Computed values

PBEsol run on Gd2Ni8SiGe in Immm finished: formation energy = -0.58 eV per atom
SCAN run on LaYLiAl in P4mm (remark: doubtful: it includes the strain energy of another functional's geometry) finished: formation energy = -0.21 eV per atom
HSE06 run on Pb4AtI7 in Cm (remark: doubtful: it includes the strain energy of another functional's geometry) finished: formation energy = -0.82 eV per atom
PBEsol run on BaMgAgGa in R3m finished: formation energy = -0.27 eV per atom
LDA run on Mg2BeCd2HgS6 in Pm (remark: doubtful: it includes the strain energy of another functional's geometry) finished: formation energy = -0.93 eV per atom
PBEsol run on Fe3CuN in Pm-3m finished: formation energy = -0.10 eV per atom
SevenNet-l3i5 (machine-learned potential) run on Hf2Pt6B in Fm-3m finished: formation energy = -0.86 eV per atom
optPBE-vdW run on Sn2GeSe6 in R-3 finished: formation energy = -0.25 eV per atom
PBEsol run on Ta3MnFe2 in P4/mmm finished: formation energy = -0.21 eV per atom
r2SCAN+SOC run on PdAgSn4 in P4/mmm finished: formation energy = -0.10 eV per atom
HSE06 run on ordered Si0.75Ge0.25C in Cm, Cm order with 33% unlike pairs finished: formation energy = -0.13 eV per atom
PBEsol run on Ca3Mn2N4 in C2/m, spins ferromagnetic finished: formation energy = -0.89 eV per atom
PET-OMAD-S (machine-learned potential) run on Rb4HClBr2 in P2/m finished: formation energy = -1.45 eV per atom
MACE-MPA-0 (machine-learned potential) run on Y2Ti2Rh3 in R-3m finished: formation energy = -0.67 eV per atom
r2SCAN run on MnNi6Sn in P4/mmm finished: formation energy = -0.16 eV per atom
PBEsol run on SrTaNiAs2 in I-4m2 finished: formation energy = -0.63 eV per atom